{"compound": "SiH* on Si-terminated t-MoSi2(112)", "method": "rev-vdW-DF2", "remark": "the surface itself rearranges", "shortest bond from adsorbate Si to surface Si [Å]": 2.36, "shortest bond from adsorbate Si to surface Mo [Å]": 2.65, "Si-H bond length within the adsorbate [Å]": 1.50}
{"compound": "SiH2* on Si-terminated TiSi2(021) (C49 phase, cell with a < c < b)", "method": "rev-vdW-DF2", "shortest bond from adsorbate Si to surface Si [Å]": 2.28, "shortest bond from adsorbate Si to surface Ti [Å]": 2.73, "shortest bond from adsorbate H to surface Ti [Å]": 1.93, "longest Si-H bond length within the adsorbate [Å]": 1.63}
{"compound": "SiF2 on clean NiSi(010) (Pnma setting, b the shortest axis)", "system": "coverage 0.89 per nm², intact", "method": "r2SCAN+rVV10", "remark": "the thin slab distorts; the surface is metastable, as it has a lower form; at best metastable, as a reacted form is lower in r2SCAN+rVV10", "shortest bond from adsorbate Si to surface Si [Å]": 2.36, "largest change in Si-F bond length on adsorption [Å]": -0.005}
{"compound": "SiClI adsorbed on Si-terminated ZrSi2(021) (axes c < a < b)", "method": "rev-vdW-DF2", "shortest bond from adsorbate Si to surface Si [Å]": 2.39, "shortest bond from adsorbate Si to surface Zr [Å]": 3.30, "Cl-Si bond length within the adsorbate [Å]": 2.10, "Si-I bond length within the adsorbate [Å]": 2.54}
{"compound": "SiClCH3 adsorbed on Si-terminated NbSi2(10-12)", "method": "rev-vdW-DF2", "shortest bond from adsorbate Si to surface Si [Å]": 2.35, "shortest bond from adsorbate Si to surface Nb [Å]": 3.19, "C-H bond length within the adsorbate [Å]": 1.10, "C-Si bond length within the adsorbate [Å]": 1.88, "Si-Cl bond length within the adsorbate [Å]": 2.12}
{"compound": "SiCl adsorbed on Si-terminated Mo3Si(110)", "method": "rev-vdW-DF2", "shortest bond from adsorbate Si to surface Si [Å]": 2.49, "shortest bond from adsorbate Si to surface Mo [Å]": 2.49, "Si-Cl bond length within the adsorbate [Å]": 2.07}